Computed values

oxygen vacancy in amorphous In–Ga–O (In:Ga = 1:2), sample mean / r2SCAN + transition-state theory (remark: a learned potential made the glass; not checked against measurements) / log D (base 10, D in cm²/s) for the +2 charge state at 100 °C -19.5 / log D (base 10, D in cm²/s) for the +2 charge state at 200 °C -15.6 / log D (base 10, D in cm²/s) for the +2 charge state at 300 °C -13.0 / log D (base 10, D in cm²/s) for the +2 charge state at 400 °C -11.3
amorphous RuO2 film on Ru(0001) bearing 3.8 OH/nm² (model of the native oxide on Ru), bis(ethylcyclopentadienyl)ruthenium adsorbed on a full inhibitor layer of (dimethylamino)trimethylsilane (bound by SiMe3(NMe2) + H* → SiC3H9* + C2H7N; 2.5 per nm²), 1.57 nm² surface unit cell, gas-phase pressure of 10 Pa / transition-state theory on r2SCAN+rVV10 (remark: not checked against measurements; one patch of a glass that a learned potential made; with estimated vibrations) / log10 of the fractional coverage of physisorbed or chemisorbed intact molecules in equilibrium with the gas at 250 °C, not counting reactions -8.3
gaseous AsH2(SiH3), name: (silyl)arsine / B2GP-PLYP-D3(BJ)//ωB97X-D3(BJ) (remark: not checked against measurements; the ion is at best metastable) / electron affinity (adiabatic) -0.50 eV / VDE of the anion 0.71 eV
MgO in Fm-3m, interstitial Al, charge +3, no free-carrier scattering, 1e20 defects/cm³ / HSE06 (partly with r2SCAN force constants) + T-matrix and Boltzmann transport (remark: the same calculation in r2SCAN missed its lab check on dopants that give free carriers; the defect's scattering is probably a little low) / relative reduction in κ_ph (300 K) 42 % / increase in inverse thermal conductivity at room temperature 13 m K/kW
single Cl-for-O substitution in an amorphous oxide with cation composition In:Ga:Zn = 5:1:6, charge +1, as a chloride ion, with Cl bonded to In at 2.53 Å, In at 2.78 Å, In at 2.79 Å, In at 2.89 Å, In at 2.94 Å / r2SCAN meta-GGA (remark: a learned potential made the glass) / maximum harmonic wavenumber ν̃_max of the defect atoms, host held fixed 285 cm^-1 / Bader charge on that Cl atom -0.69 e
copper (Cu) in Fm-3m, atomic fluorine adsorbed on the (111) surface, F at the A-type step, bound to 2 step-edge Cu, unreconstructed vicinal (557) surface, terrace width 12.4 Å, one F per 7.6 Å of step length / DFT (PBEsol) (remark: not checked against measurements) / ΔE vs. lowest-energy terrace site -0.39 eV
MoCl4 on the (110) surface of molybdenum precovered with 10.7 NH species per nm², surface cell area 1.12 nm² / rev-vdW-DF2 (remark: the layer rearranges into a higher form than its reference, and a lower one may exist; an adsorbed state may be short-lived) / shortest adsorbate-surface Mo-Mo bond length 2.59 Å / shortest interfacial Cl–Mo bond, adsorbate Cl to surface Mo 2.59 Å / r_max(Mo–Cl), adsorbate-internal bonds 2.63 Å
pristine NiAl(110), Cl atom (in Cl2Ga; bonded to Ga) of reacted GaCl3 (split into Cl2Ga (on Al and Ni) and Cl (on Al and Ni)), surface concentration Γ = 1.08 nm⁻² / RPBE ΔSCF on r2SCAN+rVV10 geometries (remark: its lab check passed, but had no case like this; other products may be lower) / E_B(Cl 2p3/2) (E_F = 0, calibrated to one experimental line) 198.54 eV
a-InZnO (In:Zn = 1:3), Zn atom (neighbours O at 1.89, 1.90 and 2.33 Å; H at 1.66 Å; nearest metal Zn at 2.60 Å; 1.66 Å from the defect) at an O vacancy holding one H (charge -1; as H on metal; the missing O was bonded to 1 In and 3 Zn; nearest metals Zn at 1.9 Å, Zn at 2.0 Å, Zn at 2.1 Å, In at 2.1 Å and Zn at 3.0 Å) / r2SCAN ΔSCF (remark: not checked against measurements; a learned potential made the glass; it may ionize in a larger cell; metals trap two of the electrons, and in HSE06 such forms are almost never as stable as charge +1; without the cell's charged background, about 0.2 eV higher per unit of positive charge) / XPS chemical shift ΔE_b of the Zn 2p level relative to its mean in the defect-free film 0.62 eV
OH-terminated amorphous Al2O3 (7.2 OH nm⁻²), reaction [C8H17S]* + MoCl5 → Cl* + [C8H17S]MoCl4 at a full inhibitor layer of 1-octanethiol (bound by OctSH + OH* → C8H17S* + H2O; 4.5 per nm²), 1.11 nm² supercell / r2SCAN+rVV10 (remark: not checked against measurements; from a constrained structure, not a true saddle; one patch of a glass that a learned potential made; the slab has a lower form; the top may be a constrained point on the way into the layer) / transition-state energy relative to the separated reactants 0.11 eV
atomic O on the Al/Ir-terminated IrAl(110) surface, the most weakly bound atom of an adsorbed layer of 5.9 O atoms/nm² (3 per cell), with the others left on the surface, most stable site / rev-vdW-DF2 / maximum host displacement Δr_max due to all O atoms in the cell 0.36 Å / lattice distortion energy of the host per cell, induced by all O atoms together 0.89 eV
Pca2_1 ZrO2 (001) slab in vacuum (6 cation layers), polar axis c, with 1 × (O added as a peroxide) on each face per 27 Å² cell, faces named by its polarization as cut / one-shot HSE06 on r2SCAN+rVV10 orbitals and geometries (remark: not checked against measurements) / total energy of the corresponding bulk phase relative to the bulk m-phase (P21/c) 62.4 meV per cation
amorphous HfAl, melt-quenched / r2SCAN on PBEsol geometries (remark: a learned potential made the glass) / N(E_F) 0.63 states/(eV atom) / energy above the Cmcm crystal 0.216 eV/atom
nitrided SiO2 on 4H-SiC(11-20), C atom (bonded to 3 Si at 1.78 to 1.79 Å; 0.0 Å from the defect's centre; 0.7 Å into the 4H-SiC from the interface) at a C dangling bond (backed by three Si) (charge -1; 0.7 Å into the 4H-SiC from the interface) in a stack / r2SCAN ΔSCF on HSE06 geometries (remark: atoms' shifts narrowly missed their lab check; one small model of the interface) / C 1s core-level shift relative to the same atom in the defect-free structure -2.49 eV
Sb in place of one Ir atom 3.5 Å below the Si-terminated IrSi(011) surface, axes b < a < c / r2SCAN+rVV10 on rescaled rev-vdW-DF2 geometries (remark: the same calculation in rev-vdW-DF2 missed its lab check on pure metals; a whole plane shifted sideways, so it may depend on the slab's size; metastable, as a structure with a displaced host atom lies lower) / substitution energy E_sub with SbH3 gas minus 3/2 H2 as the Sb reservoir and solid Ir as the Ir reservoir 1.45 eV
aluminium nitride (AlN) in P63mc, Na occupying an interstitial site at the (11-20)-plane prismatic SF, R = 1/2[1-101], q = +1 / r2SCAN meta-GGA (remark: not checked against measurements) / E_seg at the most favorable fault site, negative for attraction to the fault -3.188 eV
one Nb atom on free-standing graphene with a divacancy whose 4 rim atoms are each terminated by one H, in its adsorbed configuration / r2SCAN+rVV10 / net Bader charge of Nb 1.44 e / Hirshfeld spin moment of Nb 1.03 μB / total spin moment of the cell 1 μB / shortest Nb-C distance 2.20 Å
sinoite (disilicon dinitride oxide), O vacancy paired with C replacing N, charge state +1 / r2SCAN meta-GGA / Bader charge of one N atom 3.5 Å from the defect center -2.31 e / Bader charge of one Si atom 3.5 Å from the defect center 2.95 e / Bader charge of one N atom 3.8 Å from the defect center -2.28 e / Bader charge of one O atom 3.9 Å from the defect center -1.64 e / Bader charge of one O atom 4.0 Å from the defect center -1.64 e / Bader charge of one N atom 4.0 Å from the defect center -2.29 e
Mo(HF)(NH)F5* → Mo(NH)F5* + HF* on the Mo/N-terminated β-Mo2N(001) surface / harmonic transition-state theory on r2SCAN+rVV10//rev-vdW-DF2 (remark: the same calculation in rev-vdW-DF2 missed its lab check on barriers; a bond is so stretched that an adsorbate may be little more than its pieces; may include the slab's own magnetism; only an estimate, as no saddle converged) / 200 °C forward rate constant, log10(k/s⁻¹) 11.4 / 300 °C forward rate constant, log10(k/s⁻¹) 11.5 / 400 °C forward rate constant, log10(k/s⁻¹) 11.7
amorphous InGaZnO4 quenched at 3 K/ps, O atom (bonded to 1 In, 1 Ga and 1 Zn; to 2 In and 1 Zn without the defect; 1.87 Å from the defect) at interstitial H (charge -1; as a hydroxyl; nearest metals Zn at 2.3 Å, Zn at 2.6 Å, Zn at 2.6 Å, In at 2.7 Å and Zn at 2.9 Å) / HSE06 on r2SCAN geometries (remark: such values missed their lab check; a learned potential made the glass; metals trap two of the electrons, and in HSE06 such forms are almost never as stable as charge +1; includes a lasting rearrangement of the glass) / ¹⁷O C_Q 2.80 MHz
H-phase Ti2AlN, cell and coordinates from the r²SCAN meta-GGA / PBEsol + Boltzmann transport with a constant mean free path (remark: the same calculation in r2SCAN missed its lab check) / ordinary Hall effect (OHE) coefficient in a weak a-axis magnetic field at 295 K (negative for electrons) -0.664 ×10⁻¹⁰ m³/C / ordinary Hall coefficient R_0 in the low-field limit (T = 295 K, H ∥ c, negative for electrons) -3.10 ×10⁻¹⁰ m³/C / directional mean of the ordinary Hall coefficient for ω_cτ ≪ 1 at 295 K (R_H < 0 for electrons) -1.48 ×10⁻¹⁰ m³/C
CHCOH adsorbed on the Ru(0001) surface / rev-vdW-DF2 / zero-point energy change on adsorption (ΔZPE) 0.06 eV / net charge of the adsorbed species by Bader analysis -0.58 e / Δφ on adsorption at 1.02 nm² per adsorbate -0.26 eV / highest harmonic vibrational frequency of the adsorbate 3583 cm^-1
the gas-phase dissociation CCl2BrI⁺ → CCl2I⁺ + Br / ωB97M-V//ωB97X-D3(BJ) (remark: not checked against measurements; the ion is at best metastable) / dissociation energy D_0 0.37 eV
CH2NCH_ads → CHNCH_ads + H_ads on silicon-terminated CoSi2(111) / optB88-vdW//rev-vdW-DF2 (remark: the same calculation in rev-vdW-DF2 missed its lab check) / barrier height from the adsorbed reactant to the transition state 0.54 eV